Calculated properties

With r2SCAN, we obtain for the (1 1 1) beta-strontium bromide surface a surface energy of 0.18 J/m2.
With PBEsol, we obtain for the (211) surface of V3Zn3C (Fd-3m) a surface energy of 2.43 J/m2.